Calculated properties

Calculations on an O vacancy with added F near the interface of amorphous Al2O3 on β-Ga2O3(-201) (1.1 Å into the amorphous Al2O3 from interface 1) with r2SCAN (remark: one site in one model; a lower structure may be missing; not checked against measurements) yield a binding energy (positive if bound) relative to interstitial F 5.2 Å into the amorphous Al2O3 (Fermi level at the VBM of β-Ga2O3) of 3.86 eV.

With r2SCAN, we obtain for a Ge vacancy near the interface of SiO2 on Ge(001) (3.4 Å into the Ge from interface 1, at a site bonded to 4 Ge, Fermi level at the VBM of Ge, against Ge) (remark: one site in one model; not checked against measurements) a formation energy, charge state -4 of 4.27 eV.